α-cristobalite SiO2(101) with 4.9 single silanols per nm², band of the rock of CH3 bonded to C (mixed with the C-C stretch of CH3 bonded to C; the 4th highest in wavenumber of 5 such; 2 modes per cell) at the reacting site after the step O-HfCl3* + tBuOH → O-HfCl2(OtBu)* + HCl (earlier: HfCl4 binds at O-H and loses Cl as HCl), 1.6 nm² cell / GGA-PBEsol (remark: such values missed their lab check in r2SCAN+rVV10; the product may have lower forms) / mean harmonic wavenumber weighted by IR intensity 889 1/cm